According to r²SCAN+rVV10, the band of the O-H stretch of hydrogen-bonded OH bonded to Hf and Si (one mode per cell) at the reacting site after the step O-H* + HfI4 → O-HfI3* + HI on α-cristobalite SiO2(101) with 4.9 single silanols per nm² (1.6 nm² cell) (remark: such values missed their lab check in r2SCAN+rVV10; the product may have lower forms; rough for a hydrogen-bonded group) has an anharmonic frequency (Morse estimate) of 3273 1/cm.